[rev-vdW-DF2] orthorhombic GeS [Pnma], +3% biaxial strain in the (100) plane, other dimensions held: mean nearest-neighbour (NN) spacing = 2.454 Å, shortest Ge–neighbor distance in the first coordination shell = 2.454 Å, longest Ge bond length in the first coordination shell = 2.496 Å
[DFT (PBEsol)] Li2TaNbO6 [R3, #146], ε = -4.5% along [11-20], all other strain components zero: mean nearest-neighbour (NN) spacing = 1.903 Å, shortest O–neighbor distance in the first coordination shell = 1.875 Å, longest O bond length in the first coordination shell = 2.246 Å
[DFT (PBEsol)] AlAgCu [Imma], on the lattice of MgAgCu: mean nearest-neighbour (NN) spacing = 2.634 Å, average Al-site bond length (16 nearest neighbors) = 3.076 Å
[DFT (PBE)] ZrNbN2 [P3m1], +2.25% shear strain between [11-20] and [1-100]: mean nearest-neighbour (NN) spacing = 2.228 Å, shortest Nb–neighbor distance in the first coordination shell = 2.202 Å, longest Nb bond length in the first coordination shell = 2.257 Å
[DFT (PBEsol)] Na2ScBiSb [P4/nmm, #129], lattice parameters set to Na2NdBiSb values: mean nearest-neighbour (NN) spacing = 2.967 Å, average Sc-site bond length (12 nearest neighbors) = 3.531 Å
[DFT (PBEsol)] ordered MnSe0.5Te0.5, sheet: mean nearest-neighbour (NN) spacing = 2.399 Å, out-of-plane distance between the outermost atoms = 3.299 Å, lattice constant a = 3.594 Å, average Mn-site bond length (8 nearest neighbors) = 2.491 Å
[DFT (PBEsol)] YAuOSe [R3m, #160], lattice parameters set to YAgOSe values: mean nearest-neighbour (NN) spacing = 2.388 Å, average Au-site bond length (6 nearest neighbors) = 2.779 Å
[DFT (PBE)] In2MnFeO6 [P-6m2, #187], +1.12% [0001]/[1-100] shear strain: mean nearest-neighbour (NN) spacing = 2.017 Å, shortest O–neighbor distance in the first coordination shell = 1.921 Å, longest O bond length in the first coordination shell = 2.208 Å
[DFT (PBEsol)] TiMoSi4 [Amm2, #38], (100) in-plane biaxial strain of +2.4%, no out-of-plane cell relaxation: mean nearest-neighbour (NN) spacing = 2.515 Å, shortest Mo–neighbor distance in the first coordination shell = 2.621 Å, longest Mo bond length in the first coordination shell = 2.979 Å
[PBE+D3(BJ)] ordered W0.25Mo0.75S2 [Pmm2, #25], (010) in-plane biaxial strain of +2%, no out-of-plane cell relaxation: mean nearest-neighbour (NN) spacing = 2.414 Å, shortest W–neighbor distance in the first coordination shell = 2.411 Å, longest W bond length in the first coordination shell = 2.419 Å
[DFT (PBE)] V2S2SeTe, sheet: mean nearest-neighbour (NN) spacing = 2.437 Å, out-of-plane distance between the outermost atoms = 3.311 Å, lattice constant a = 3.317 Å, b-axis length = 5.750 Å, average V-site bond length (6 nearest neighbors) = 2.487 Å
[DFT (PBEsol)] Cs2Tl2I3Cl3 [R3m, #160], (0001) in-plane biaxial strain of +1%, no out-of-plane cell relaxation: mean nearest-neighbour (NN) spacing = 2.998 Å, shortest I–neighbor distance in the first coordination shell = 2.942 Å, longest I bond length in the first coordination shell = 3.323 Å
[DFT (PBEsol)] Ta2WCo9 [R3m], +1.5% uniaxial strain along [11-20], other dimensions held: mean nearest-neighbour (NN) spacing = 2.458 Å, shortest W–neighbor distance in the first coordination shell = 2.507 Å, longest W bond length in the first coordination shell = 2.575 Å
[DFT (r2SCAN)] Mg2Co3Cu3C2 [P-4m2, #115], lattice parameters set to Mg2Co3Pt3C2 values: mean nearest-neighbour (NN) spacing = 2.158 Å, average Cu-site bond length (2 nearest neighbors) = 2.008 Å
[DFT (PBEsol)] CuAu-ordered Ga0.5Al0.5N, +4.5% [110]/[001] shear strain: mean nearest-neighbour (NN) spacing = 1.897 Å, shortest N–neighbor distance in the first coordination shell = 1.885 Å, longest N bond length in the first coordination shell = 1.960 Å
[DFT (PBEsol)] Ta2NbW2C5 [R-3m], +3% biaxial strain in the (0001) plane, other dimensions held: mean nearest-neighbour (NN) spacing = 2.232 Å, shortest C–neighbor distance in the first coordination shell = 2.199 Å, longest C bond length in the first coordination shell = 2.276 Å